## monoclinic As3S4SbTe2 (Cm, no. 8)
PET-MAD-S 1.6 (machine-learned potential) results
remark: without LO-TO splitting
ω_max(Γ): 366 cm^-1